Calculations on layered hexagonal (held flat) GaN with Cr on 16.7% of the cation sites (stress-free, one quasi-random Ga40Cr8N48 cell) with PBEsol (remark: not checked against measurements) yield a unit-cell edge length a of 3.345 Å and a c-axis lattice constant of 4.540 Å.
With LAK on r2SCAN geometries, we obtain for an H atom (of a hydroxyl; nearest O at 0.998 and 1.78 Å; its O has Ga at 1.88 Å (which has 4 O), Ga at 1.89 Å (4 O)) at an O vacancy holding two H (charge +2; as one H on metal and a hydroxyl; the missing O was bonded to 2 Ga and 2 Zn; nearest metals Ga at 1.9 Å, Zn at 1.9 Å, Ga at 2.4 Å, Zn at 2.5 Å and Zn at 3.3 Å) in gallium zinc oxide (amorphous, 2 Ga per 1 Zn) (remark: such values missed their lab check, which had only other elements; a learned potential made the glass) a ²H quadrupole coupling constant C_Q of 0.198 MHz and an asymmetry η_Q of the quadrupole coupling tensor of 0.11.
Calculations on the gallium recoil atom in GaSb (space group F-43m) (7.57 eV PKA bonded to 4 Sb, 144-atom supercell, 0 K, recoil along [-1 1 0.2], 43° from the direction to a bonded neighbor, impact parameter 0.6 Å relative to the Ga atom 4.3 Å ahead, single trajectory) with r2SCAN molecular dynamics yield a primary knock-on atom (PKA) kinetic energy E_k at a simulation time of 5.19 fs of 7.36 eV, a primary knock-on atom (PKA) kinetic energy E_k at a simulation time of 7.68 fs of 7.13 eV, a primary knock-on atom (PKA) kinetic energy E_k at a simulation time of 12.8 fs of 6.44 eV, a primary knock-on atom (PKA) kinetic energy E_k at a simulation time of 18.22 fs of 5.55 eV, a primary knock-on atom (PKA) kinetic energy E_k at a simulation time of 27.2 fs of 4.44 eV and a primary knock-on atom (PKA) kinetic energy E_k at a simulation time of 40.33 fs of 4.03 eV.
Calculations on single Nb atom on unsupported 1H-phase MoTe2 monolayer with one Mo atom removed (at the saddle point for penetration through the sheet) with r2SCAN+rVV10 yield a distance from the sheet's mid-plane of 2.14 Å, a Bader charge on the Nb atom of 0.99 e, a Hirshfeld-partitioned spin magnetization on Nb of 1.93 μ_B, a total magnetic moment of 3 μ_B, a d_min(Nb–Te) of 2.61 Å and a deformation energy, E_def, of the 2D sheet of 1.52 eV.
With RPBE on r2SCAN geometries, we obtain for an extra Zr atom in amorphous W4N (relaxed from the largest voids, mean over sites) (remark: not checked against measurements; a learned potential made the glass; the glass settled further at some sites) an E_sol (ref. bulk Zr) of 0.20 eV.
Calculations on [Cd(C2H7NO)(H2O)4]²⁺ + H2O ⇌ [Cd(C2H7NO)(OH)(H2O)4]⁺ + H⁺ (aq) (ligand, in any protonation state: ethanolamine) with ωB97M-V/SMD//B3LYP-D4 with 12 explicit outer waters (remark: this method missed its lab check; the method's mean absolute error on like measurements is 1.6 log units) yield a pK_a at 25 °C of 10.0 and a standard-state reaction Gibbs free energy (25 °C) of 57.3 kJ/mol.
With r2SCAN+rVV10, we obtain for one H atom on free-standing graphene with a divacancy (at the transition state for passing through) (remark: the spin state depends on the k-mesh) a total spin magnetic moment of 1 μ_B.
Calculations on interstitial Si near the interface of Si4O5N2 on Si(001) (4.4 Å into the amorphous Si4O5N2 from interface 1, bonded to 1 N + 1 O at charge +2, bonded to 1 H + 1 N + 1 O + 1 Si at charge 0) with r2SCAN (remark: one site in one model; one charge is only metastable; the defect moves or rebonds away from this site; the same calculation in HSE06 missed its lab check) yield a +2/0 CTL with respect to the VBM of Si of -1.41 eV and a +1/0 CTL with respect to the VBM of Si of -2.15 eV.
Calculations on C on O's site next to Ga on Zr's site in monoclinic ZrO2 (space group P21/c) (in its lowest form at each charge) with r2SCAN (remark: not checked against measurements) yield a lowest principal value of the force dipole tensor at defect charge q = +1, Fermi level at the top of the valence band (positive when it dilates the crystal) of -6.4 eV, a middle of the three eigenvalues of the elastic dipole P, charge state q = +1, Fermi level pinned at the VBM, P > 0 for expansion of -1.1 eV and a maximum principal elastic dipole, charge +1, E_F − E_VBM = 0 (positive for expansion) of 10.1 eV.
With rev-vdW-DF2//r2SCAN+rVV10, we obtain for the reaction Br* + H* → HBr (ligand's removal by adsorbed hydrogen; following HBr → Br* + H*) on bare Co(0001) (0.84 nm² cell) (remark: not checked against measurements; a higher saddle may lie on the way; a lower path may exist) a forward reaction barrier, E_a,fwd of 1.95 eV, a reverse barrier from the adsorbed products of 0.00 eV and an overall energy barrier including desorption (largest rise from any state to a later one) of 2.25 eV.
With LDA on r2SCAN+rVV10 geometries, we obtain for paired La_Zr and V_O at the 180° DW on (010) in o-ZrO2 (Pca2_1) (tetragonal order retained and polar layers in registry across the DW, defect charge +1, sites (0, 0, 0) and (0.25, -0.25, -0.25) of the nonpolar reference cell, O site coordination 3, 1 pair/54 Å² of DW, DW propagation by intra-tetrahedral O displacement) (remark: not checked against measurements; may be far too low, as this method favours a form midway through the step) a domain-wall motion barrier without the defect, for the same wall area of 0.174 eV.
With HSE06 on r2SCAN geometries, we obtain for an In atom (bonded to 6 O; 2.96 Å from the defect) at interstitial H (charge -1; as H on metal; nearest metals In at 1.8 Å, In at 1.9 Å, In at 3.0 Å, In at 3.5 Å and Zn at 3.6 Å) in indium zinc oxide (amorphous, 5 In per 1 Zn) (remark: such values missed their lab check, which had only other elements; a learned potential made the glass; usually not the lowest form at this charge) a QCC C_Q for In-115 of -242 MHz.
Calculations on a C atom (bonded to O and 2 C) of intact adsorbed hexafluoroacetylacetone (enol) on bare In0.5Ga0.5As(110) (coverage 0.69 per nm²) with HSE06 ΔSCF on r2SCAN+rVV10 geometries (remark: not checked against measurements; the alloy is an ordered stand-in; less sure, as electrons probably drifted into a level that the hole pulls down) yield a C 1s ΔBE (ref. C in gas-phase hfacH, bonded to O and 2 C, bonds to non-H atoms 1.23, 1.43 and 1.54 Å) of -3.64 eV.
With TASK on r2SCAN+rVV10 geometries, we obtain for 2H-stacked MoTe2 (P63/mmc) in which fluorine substitutes for 2.08% of the tellurium atoms (impurity density 5.4×10²⁰ cm⁻³) (bulk layered material, dopants in the neutral charge state, periodically repeated, pristine-host r2SCAN+rVV10 cell, Cs (m) point symmetry at the dopant site, without SOC) (remark: not checked against measurements; another form is close in energy, and other methods may prefer it; one dopant per cell can't show mixed charge states) a host-band free-carrier count per dopant of 0.00.
Calculations on a vacuum-separated HfO2 (111) slab containing 6 cation planes and constructed from the non-centrosymmetric orthorhombic structure (space group Pca2_1) (polar axis c, with 1 × (OH⁻ added on the positive face and H⁺ added on the negative face), doped with 1 Ti for Hf per 45 Å² cell, dopants in the outermost cation layer at the polarization's positive face) with PBEsol on r2SCAN+rVV10 geometries (remark: not checked against measurements) yield a solution energy relative to rutile TiO2 and monoclinic HfO2 of -0.005 eV per Ti.
Calculations on a surface Ge atom (bonded to 3 Si, and to Al of the adsorbate; 0.3 Å below the adsorbate-free surface's top heavy atom) beside reacted AlMe2(OiPr) (split into C4H10AlO (on Ge and Si) and CH3 (on Si)) on bare Si0.5Ge0.5(100) in the p(2×2) buckled-dimer reconstruction (surface coverage 0.82 nm⁻²) with PBEsol ΔSCF on r2SCAN+rVV10 geometries (remark: its lab check passed, but had no case like this; one random arrangement of the alloy; a 3p hole stands in for the 3d one; other products may be lower) yield a Ge 3d5/2 binding energy (referenced to the vacuum level of the adsorbate-free surface, calibrated to one measured line) of 33.93 eV and a Ge 3d5/2 core-level shift with respect to the substrate line of 0.00 eV.
With r2SCAN-D4/SMD//B3LYP-D4, we obtain for the aqueous cleavage of the Ga-O bond of Ga(OH)2(H2O)-OGa(OH)2(H2O) (a cluster model of Ga2O3) by H2O2 (keeping its O-O bond) (3 further explicit waters, etchant at 1 mol/L, a path on which the metal first binds the new group) (remark: this method missed its lab check; includes the metal's uptake of water; the metal may hold too few waters; forms with a further bridge, which can be much lower, were left out) a free-energy difference at 25 °C (first intermediate, with the bond intact and a non-water entering group attached to the metal, minus separated reactants) of -10.4 kJ/mol.
With DD-PBE0 on HSE06 geometries, we obtain for the C_{Al}–Y_{Al} complex in alpha-Al2O3 (charge 0, spin 1/2, about C1 symmetry, nucleus: Al with 6 O at 1.78 to 2.18 Å, 3.16 Å from the atom with the most spin, mean of 2 alike) (remark: the isotropic part lacks core polarization) a ²⁷Al Fermi contact coupling A_iso of 13.5 MHz and an axial part b of the aluminum-27 hyperfine interaction (A∥ = A_iso + 2b) of 1.34 MHz.
With HSE06 ΔSCF, we obtain for a Si atom (bonded to 1 O at 1.62 Å and 3 Si at 2.30 to 2.31 Å; bonded to the added O; 7.4 Å into the Si from the interface) at interstitial O (charge 0; 8.1 Å into the Si from the interface) in a stack of SiO2 on Si(001) under 1.5% biaxial compression (remark: atoms' shifts narrowly missed their lab check; one small model of the interface; the frozen core made Si's shifts 12% too large in test molecules) a Si 2p BE shift vs. the same atom without the defect of 0.52 eV.
Calculations on (Y, W)-codoped t-HfO2 (P42/nmc) with dopants on 6.25% and 3.12% of cation sites, respectively (no applied stress, one SQS realization with cell contents Hf29Y2WO64) with r2SCAN+rVV10 (remark: not checked against measurements; the tetragonal cell is distorted, and is tetragonal only on average) yield a bulk modulus (Voigt–Reuss–Hill average) of 165 GPa and a G_VRH of 54 GPa.
Calculations on the reaction Ru(chd)* → Ru(cyclo[CH2CHCHCHCHCH])* + H* on Ru(10-15) precovered with 13.3 O per nm² (1.35 nm² cell, chd: 1,3-cyclohexadiene) with RPBE//rev-vdW-DF2 (remark: the barrier may be too high, as the path starts above the reactants' lowest state; the search may have missed a lower arrangement of the layer; the barrier may be too low, as DFT didn't follow the whole path; it binds differently on the clean surface; the top lies below the separated reactants or products) yield a coverage-induced shift of the transition-state energy from its clean-surface value, both relative to the gas phase of 2.03 eV.
With DD-RSH-CAM, we obtain for Ir on Pb's site in Pb2ZrTiO6 (space group R3m) (on the 3a site with 9 O neighbours at a mean 2.77 Å) a minimum Ir–O interatomic distance in charge state 0 of 1.97 Å, a distance of the Ir atom from the lattice site, charge 0 of 1.50 Å, a minimum Ir–O interatomic distance in charge state -1 of 2.06 Å and a distance of the Ir atom from the lattice site, charge -1 of 1.59 Å.
Calculations on a freestanding 2.96-nm-thick (110)-oriented thin film of Rh (space group Fm-3m) (22-layer slab at 300 K, current in the [001] direction) with RPBE on rescaled r2SCAN geometries (remark: not checked against measurements; functionals differ widely on its moments) yield a ballistic conductance normalised to width of 57.5 G₀/nm, an area-normalized ballistic conductance of 1.49 ×10¹⁵ S/m², a ratio of ballistic conductance per cross-sectional area to that of the bulk of 0.639 and a conductivity ratio σ/σ_bulk assuming equal, constant relaxation times of 0.415.
Calculations on an O atom (bonded to 2 Ga and 1 Zn; 2.27 Å from the defect) at interstitial H (charge -1; as a hydroxyl; nearest metals Ga at 2.4 Å, Ga at 2.6 Å, Zn at 2.7 Å, Ga at 3.0 Å and Ga at 3.2 Å) in amorphous Ga-Zn oxide (Ga:Zn = 5:1) with LAK on r2SCAN geometries (remark: such values missed their lab check; a learned potential made the glass; metals trap two of the electrons; includes a lasting rearrangement of the glass) yield a ¹⁷O C_Q of 5.35 MHz.